Computed values

monoclinic PtSeS in #14 / DFT-LDA / V/N 20 A^3/atom
monoclinic Fe3NiSb3As5 in #6 / AM05 (remark: doubtful: it includes the strain energy of another functional's geometry) / mixing energy relative to Fe3NiSb8 and Fe3NiAs8 in the P2/m structure 46.06 meV/atom
PbSnO2 in Imma, (110) surface, 3.9 Å film / HSE06@PBE / ionisation energy 5.5 eV
trigonal HfZrSeTe3 in #156 / optB88-vdW / electronic density of states near the Fermi level (within about 0.4 eV) 0.267 states/eV per atom
Ge / B3LYP / calculated E_gap 0.5 eV
monoclinic Sc5InN6 in #10, neutral scandium-site vacancy (site 1 of 3), 24 atoms per supercell, pure elements as reference / PET-OMat-S (machine-learned potential) / E_f 9.1 eV
Cu4BiAs3S4 in Pm / PET-MAD-S 1.6 (machine-learned potential) / ΔE_f -0.2 eV/atom
rhombohedral TlVO3 in #148 / PET-OMat-S (machine-learned potential) / bulk elastic modulus 9 GPa